Calculated properties

## amorphous SiO2 with 4.1 OH/nm², reaction O-H* + MoF6 → O-MoF5* + HF at a full inhibitor layer of butylphosphonic acid (bound by BuPO3H2 + OH* → PC4H10O3* + H2O; 3.4 per nm²), less one molecule per cell,, 1.45 nm² cell, gas at 10 Pa
transition-state theory on r2SCAN+rVV10 results
remark: not checked against measurements; an unconfirmed saddle; one patch of a glass that a learned potential made; the separated products may be too high; the slab has a lower form; with estimated vibrations
log10 of the net rate per site in s⁻¹, ignoring competing reactions (250 °C): -4.3
log10 of the net rate per site in s⁻¹, ignoring competing reactions (400 °C): -3.6
log10 of the net rate per site in s⁻¹, ignoring competing reactions (550 °C): -3.1

## a-Si3N4 slab terminated by NH2 (4.3 nm⁻²) and NH (4.3 nm⁻²), reaction N-H* + Ru(EtCp)2 → N-Ru(EtCp)* + EtCpH (Ru(EtCp)2 = bis(ethylcyclopentadienyl)ruthenium) at a full inhibitor layer of benzotriazole (bound by benzotriazole + NH2* → C6H4N3* + NH3; 3.4 per nm²), 1.16 nm² cell, gas at 10 Pa
transition-state theory on optB88-vdW//r2SCAN+rVV10 results
remark: not checked against measurements; a structure isn't fully relaxed; from a constrained structure, not a true saddle; its edge-sharing tetrahedra may be unusually reactive; one patch of a glass that a learned potential made; the final products' energy is unknown; the slab has a lower form; with estimated vibrations
log10 of the net rate per site in s⁻¹, ignoring competing reactions (150 °C): -65.5
log10 of the net rate per site in s⁻¹, ignoring competing reactions (250 °C): -53.2
log10 of the net rate per site in s⁻¹, ignoring competing reactions (350 °C): -44.9